Calculated properties

MS0 run on SnGe4C (space group Cm, No. 8), -1% uniaxial strain along [001] finished: mean density of states in a window of roughly ±0.2 eV centred on EF = 0.090 states/eV per atom